compound  system  theory  remark  reaction energy from the separated reactants to the adsorbed products [eV]  reaction energy from the separated reactants to the separated products [eV]
a-HfO2 with 6.7 F/nm²  reaction F* + HfCl4 → Cl* + HfFCl3 at a full inhibitor layer of aniline (bound by aniline → aniline*; 3.3 per nm²), simulation cell cross-section 1.19 nm²  rev-vdW-DF2//r²SCAN+rVV10  not checked against measurements; one patch of a glass that a learned potential made; the slab has a lower form  -0.44  0.01